Computed values

Task: estimate the PET-OMat-S (machine-learned potential) result for MnP-type RuP (at a pressure of 4 GPa).
Answer: mean atomic volume 13.3 Å^3/atom

Q: What does AM05 give for Co1 Ni1 Ru1 V1 in Pmmm, no. 47?
A: The density of states within about 0.2 eV of the Fermi energy is 0.969 states/eV per atom, the mean Fermi velocity ⟨vF⟩ is 2.732 10⁵ m/s, the spin polarisation near the Fermi level is 5.05 % and the maximum site-projected spin moment is 0.525 μB.

Task: estimate the r²SCAN result for VWIn in P3m1 (on the lattice of VWAl).
Answer: average nearest-neighbor distance 2.626 angstrom and ⟨dNN⟩ (In site, 14-fold coordination) 2.839 angstrom

Task: estimate the HSE06+D3(BJ) result for C2 Ca1 F6 O6 S2 in R-3, no. 148 (under biaxial strain of -2.4% in the (0001) plane).
Answer: calculated VBM–CBM gap 8.72 eV